SnSi$_2$Ge$_3$ [C2/m] by r²SCAN → formation energy per atom 0.1 eV per atom
Ni$_6$AuAg$_3$InSn [P3m1] by PET-OMat-S (machine-learned potential) → formation energy per atom 0.1 eV per atom